Simulation summary

* monoclinic LaSe2 (P21/c): r²SCAN+rVV10 EFG Vzz (La) -5.05 ×10²¹ V/m², La quadrupolar asymmetry parameter ηQ 0.65, size of the La NMR quadrupolar coupling CQ 25.2 MHz, highest NQR transition frequency for La 5.15 MHz
* monoclinic Rb3La2SmS6 (C2/m): r²SCAN+rVV10 average Bader volume of Rb 28.2 Å3, average Bader volume of La 21.5 Å3, average Bader volume of Sm 18.2 Å3, average Bader volume of S 34.9 Å3
* rhombohedral V4CH3 (R-3m): r2SCAN energy width ΔE of the hyperbolic window 0.00 eV, average interband contribution to Im(ε) in the 800–2500 nm range 55
* monoclinic Ba4PtAu2 (C2/m): r2SCAN lightness in the CIE L*a*b* color space 75, a* -3, colour coordinate b* 47, C* 47
* cubic Sn3Bi4 (P-43m): r²SCAN+rVV10 Sn 5s PDOS per atom integrated over occupied states 1.5, barycentre of the filled part of the Sn 5s band referenced to the valence band edge Ev -7.01 eV, Sn 5p PDOS per atom integrated over occupied states 2.5, Bi 6s PDOS per atom integrated over occupied states 1.8, barycentre of the filled part of the Bi 6s band referenced to the valence band edge Ev -10.58 eV, Bi 6p PDOS per atom integrated over occupied states 3.2
* cubic Cs2HgGeCl6 (Fm-3m): r²SCAN+rVV10 Cs 5p PDOS per atom integrated over occupied states 6.0, barycentre of the filled part of the Cs 5p band referenced to the valence band edge Ev -7.63 eV, Hg 5d PDOS per atom integrated over occupied states 10, barycentre of the filled part of the Hg 5d band referenced to the valence band edge Ev -6.62 eV, Ge 4s PDOS per atom integrated over occupied states 1.9, barycentre of the filled part of the Ge 4s band referenced to the valence band edge Ev -6.35 eV
* monoclinic Ca6P2N (P21/c): r²SCAN+rVV10 calculated density 2.33 g/cm³
* orthorhombic YZn4Si2 (Cmmm): r2SCAN interband imaginary permittivity ε″ at 3 eV 18, interband imaginary permittivity ε″ at 5 eV 7.4
* MgCd4O5 (I4/mmm): r2SCAN E_form -1.54 eV/atom
* monoclinic Rb4AuHCl2 (P2/m): r²SCAN+rVV10 nearest-neighbour bond length d(Rb–H) 3.20 Å, nearest-neighbour bond length d(Rb–Cl) 3.21 Å, nearest-neighbour bond length d(Rb–Au) 3.33 Å
* monoclinic C10H15ClN4O4 (P21): r²SCAN+rVV10 E_form -0.22 eV/atom
* monoclinic NaCaSiO3(OH) (P21): r2SCAN H 1s PDOS per atom integrated over occupied states 0.4, barycentre of the filled part of the H 1s band referenced to the valence band edge Ev -6.50 eV, Si 3p PDOS per atom integrated over occupied states 0.9, barycentre of the filled part of the Si 3p band referenced to the valence band edge Ev -3.37 eV, O 2p PDOS per atom integrated over occupied states 5.2, barycentre of the filled part of the O 2p band referenced to the valence band edge Ev -2.02 eV